When ordered RuTe0.25Se1.75 (R3) is calculated with r²SCAN+rVV10, the formation energy with respect to competing phases is 23 meV/atom.
When PbCdTeO6 (P321) is calculated with r2SCAN meta-GGA, the formation energy with respect to competing phases is -27 meV/atom.